Simulation summary

DFT-r2SCAN predicts that interstitial H in Ti5N6 (P3) has an E_b of one added H atom of 1.29 eV, a relaxation volume of one H interstitial of -0.9 Å³ and a net spin moment change of the simulation cell after inserting one hydrogen atom of 0.00 μ_B.

r²SCANh predicts that Cu16B16PoSe16S15 (P1) has a cell volume per atom of 15.7 Å³/atom.